Calculated properties

According to ωB97M-V/SMD//B3LYP-D4, aqueous SiF3-N(SiH3)2 (before any attack on the bond shown by the dash) has a Wiberg bond index of the Si–N bond to the leaving group of 0.83, a net atomic charge of the silicon centre from intrinsic atomic orbitals of 2.08 e, an IAO atomic charge on the departing N atom of -1.36 e, an orbital energy of the HOMO of -10.519 eV and an energy of the lowest unoccupied molecular orbital (which may be diffuse) of 0.730 eV.
At the ωB97M-V/SMD//B3LYP-D4 level, the fourth intermediate in the aqueous cleavage of the Si-N bond of Si(NH2)F2-NH2 (a cluster model of silicon nitride) by water (helped by H3PO4) (3 further explicit waters, etchant at 1 mol/L, associative path; at this point: adduct) shows a Wiberg bond index of the Si–N bond to the leaving group of 0.47, a net atomic charge of the silicon centre from intrinsic atomic orbitals of 1.89 e and an IAO atomic charge on the departing N atom of -0.76 e.
At the ωB97M-V/SMD//B3LYP-D4 level, the first activated complex in the rupture of the Si–N bond of SiF₃–NHSiH₃ (a cluster mimicking silicon nitride) by H₂PO₄⁻ in aqueous medium (3 further explicit waters, etchant at 1 mol/L, associative path; at this point: Si-O forms) shows a Wiberg bond index of the Si–N bond to the leaving group of 0.86, a net atomic charge of the silicon centre from intrinsic atomic orbitals of 2.07 e, an IAO atomic charge on the departing N atom of -1.22 e and a Wiberg bond index of the forming Si–O bond of 0.04.
According to ωB97M-V/SMD//B3LYP-D4, the third transition state in the aqueous cleavage of the Si-N bond of Si(NH2)3-NHSi(NH2)3 (a cluster model of silicon nitride) by HF with H3O⁺ (3 further explicit waters, etchant at 1 mol/L, its parts already together, associative path; at this point: Si-O forms) has a Wiberg bond index of the Si–N bond to the leaving group of 0.74, a net atomic charge of the silicon centre from intrinsic atomic orbitals of 1.79 e, an IAO atomic charge on the departing N atom of -1.19 e and a Wiberg bond index of the forming Si–O bond of 0.15.